When AgBC4N4 (P-43m) is calculated with DFT-r2SCAN, the formation enthalpy is 0.30 eV atom⁻¹.
We ran r²SCAN+D4 on rhombohedral Bi₂SeS₂ (0001) (R3̄m) and found that its VBM depth below vacuum is 6.44 eV.
When trigonal ordered ZnTe₀.₈Se₀.₂ (P3m1) is calculated with r²SCAN+rVV10, the formation enthalpy is -0.57 eV atom⁻¹.
We ran DFT-r2SCAN on the (100) surface of CaPdAs (Pnma) and found that its surface formation energy is 0.96 J m-2.
We ran GW (G0W0 from r²SCAN) on tetragonal barium hafnium oxide (Ba₂HfO₄) (I4/mmm) (start: r²SCAN) and found that its calculated energy band gap is 5.33 eV.
When cubic Y-Cr-Al compound YCr₂Al₂₀ (Fd3̄m) is calculated with DFT-r2SCAN, the mean E_vac for a set of vacancies is 0.48 eV.
We ran DFT-r2SCAN on triclinic barium zirconium nitride (Ba₄ZrN₄) (P1̄) and found that its average volume per atom is 22.6 Å^3/atom.
We ran a hydrogen-like model (on r²SCAN+rVV10's band mass) on a missing nitrogen atom in orthorhombic CdSiN₂ (Pna2₁) (remark: a hydrogen-like estimate) and found that its depth of the defect donor level below the conduction band edge (DD-RSH-CAM functional) is 0.04 eV.
When monoclinic nickel tin tantalum oxide (Ni₇SnTa₁₆O₄₈) (C2/m) is calculated with r²SCAN+U, the average volume per atom is 11.4 Å^3/atom.
When chalcopyrite SnBeAs₂ (I4̄2d) is calculated with DFT-HSE06, the formation enthalpy is -0.25 eV atom⁻¹.
We ran DFT-r2SCAN on Pr3Pt3Sb4 (I-43d) (remark: 4f moments left out) and found that its magnetization M is 0.00 Bohr magnetons per atom.
We ran r²SCAN+rVV10 on rhombohedral Ho₂NBr₂ (R3̄m) (remark: 4f moments left out) and found that its magnetization M is 0.00 Bohr magnetons per atom.
When rhombohedral lanthanum yttrium oxide (LaYO₂) (R3̄m) is calculated with DFT-r2SCAN, the formation enthalpy is -3.05 eV atom⁻¹.
As measured, SrBi2O6 (P-31m) has a band gap of 1.93 eV (PbSb2O6 type). We ran DFT-HSE06 on trigonal strontium bismuth oxide (SrBi₂O₆) (P3̄1m) and found that its calculated E_g^dir is 2.90 eV and its bandgap calculated with spin–orbit coupling (SOC) is 2.79 eV.
We ran DFT-r2SCAN on cubic Ca-In compound CaIn (Pm3̄m) and found that its average volume per atom is 28.3 Å^3/atom.
We ran DFT-r2SCAN on hexagonal Mn₆Si₂B (P6̄2m) and found that its average volume per atom is 11.9 Å^3/atom.